As measured, KNbO3 (Pm-3m) has a density of 4.634 g/cm³ (cubic perovskite, calculated from crystal structure). According to DFT (PBE), cubic potassium niobate (space group Pm-3m, No. 221) has a ρ_calc of 4.58 g/cm³, an energy above the convex hull of competing phases of 14 meV/atom and an energy of cohesion of 5.96 eV atom⁻¹. At the DFT (PBE) level, tetragonal cesium magnesium mercury telluride Cs2MgHg2Te4 (space group I-42d, No. 122) shows a ρ_calc of 3.52 g/cm³, an energy above the convex hull of competing phases of 57 meV/atom and an energy of cohesion of 2.06 eV atom⁻¹.